Calculated properties

Ba3Ga2Sn4 in C2/m, 119Sn Mössbauer spectrum by DFT-r2SCAN -> average isomer shift relative to CaSnO$_3$ or SnO$_2$ 2.07 mm/s
Sr3P3O10Cl in Pnma by r2SCAN shifted to the HSE06 gap -> RI at 589 nm (along a) 1.67, refractive index along the b axis at 589 nm 1.65, n$_c$(589 nm) 1.65